First-principles data

Pd2Au3CuSn6 (P-3m1), (10-10) surface, 7.2 Å film
functional: r²SCAN
density of states within about 0.2 eV of the Fermi energy: 0.475 states/eV per atom

tetragonal Pt₇AlGe₂(1 0 0) surface (I4/mmm), film thickness 4.0 Å
functional: r²SCAN+D3(BJ)-ATM
density of states within about 0.2 eV of the Fermi energy: 0.545 states/eV per atom

orthorhombic Pd₂NiTe₂(1 1 0) surface (Ibam), film thickness 10.9 Å
functional: BEEF-vdW
density of states within about 0.2 eV of the Fermi energy: 0.602 states/eV per atom

PdAg2 (Pnma), (001) surface, 13.6 Å film
functional: HISS
density of states within about 0.2 eV of the Fermi energy: 0.224 states/eV per atom

tetragonal Ti₂TaRh₃(1 1 0) surface (P4/mmm), film thickness 6.2 Å
functional: r²SCAN
density of states within about 0.2 eV of the Fermi energy: 0.700 states/eV per atom

CoPt2O6, (10-10) film, about 13 Å thick (on the ordered crystal's own axes)
functional: BEEF-vdW
density of states within about 0.2 eV of the Fermi energy: 0.683 states/eV per atom
spin polarisation near the Fermi level: -20.82 %
maximum site-projected spin moment: 2.611 μ_B

Ag8Cu (P-1), (010) surface, 9.7 Å film
functional: HSE06
remark: doubtful
density of states within about 0.2 eV of the Fermi energy: 0.278 states/eV per atom

NbWMo3 (I4mm), (100) surface, 6.3 Å film
functional: HSE06
density of states within about 0.2 eV of the Fermi energy: 0.698 states/eV per atom